rhombohedral RbBrO₃ (rubidium bromate) [R3m]; r²SCAN; ρ: 3.94 g/cm^3; formation energy with respect to competing phases: 134 meV/atom; E_coh per atom: 2.80 eV per atom
cubic Ti₂C (dititanium carbide) [Fd3̄m]; r²SCAN; r2SCAN resistivity of a square wire of width 8 nm at 300 K, including any spin-orbit correction: 47.9 μΩ cm; τ_Drude (300 K, r2SCAN, SOC-corrected where applicable): 24.0 fs; phonon-limited electrical resistivity at 77 K from the Ziman formula: 1.91 μΩ cm; ωp (r2SCAN + SOC correction, if any): 2.73 eV; d ln ρe-ph/dT at T = 300 K (r2SCAN, SOC-corrected where applicable): 0.445 % per K; maximum-to-minimum directional resistivity ratio from r2SCAN with any spin-orbit coupling correction: 1.00